Crystal & System & Method & Remark & Minimum removal energy over the sites sampled, any ligands coming from the surface [eV] \\
\hline
rearranged form of bare monoclinic HfO2(001), after replacing 2.8 O per nm² by 2 F each & removal of one surface atom as HfF4(g), 1.05 nm² cell & RPBE//r2SCAN+rVV10 & not checked against measurements; an upper bound & 3.85 \\
initially bare Cu(111), after adsorbing 1.5 H per nm² & removal of one surface atom as CuH(g), 0.66 nm² cell & r2SCAN+rVV10 & not checked against measurements; an upper bound & 4.80 \\